Computed values

According to r²SCAN, Tm₁₀S₁₉ (P4₂/n, tetragonal) has a C16 of -11.1 GPa.